Within HSE06+rVV10 on r2SCAN+rVV10 geometries, one W atom on free-standing graphene with a six-atom hole (one ring) whose 6 rim atoms are replaced by O (remark: the same calculation in r2SCAN+rVV10 missed its lab check) is found to have a −ΔE_ads at the most stable site, relative to the free atom of 0.91 eV, an energy at the top of the pass-through barrier, relative to the atom far from the sheet of 0.23 eV, a lowest-energy-site energy with respect to an adatom on the pristine monolayer of -0.36 eV and a transition-state energy for passing through the sheet, relative to an adatom on the pristine sheet of 0.79 eV.
Within RPBE on rescaled rev-vdW-DF2 geometries, a single Ga_Si defect 0.4 Å beneath the Si-terminated TaSi2(10-12) surface (remark: the same calculation in rev-vdW-DF2 missed its lab check on pure metals) is found to have a substitution energy E_sub with GaH3 gas minus 3/2 H2 as the Ga reservoir and solid Si as the Si reservoir of -1.07 eV and a segregation energy ΔE_seg referenced to a like site 4.2 Å beneath the surface (negative values favour this site) of -0.48 eV.